| formula | symmetry | method | bulk modulus [GPa] |
|---|---|---|---|
| HfMoSn4 | I4/mcm, no. 140 | DFT-r2SCAN | 105 |
| C12H6F2N2O4Zn | Fdd2, no. 43 | r²SCAN+rVV10 | 19 |
| Ca5As3F | I4/mcm, no. 140 | DFT-r2SCAN | 50 |
| ordered Hf1.5Zr0.5C | R-3m, no. 166 | DFT-r2SCAN | 137 |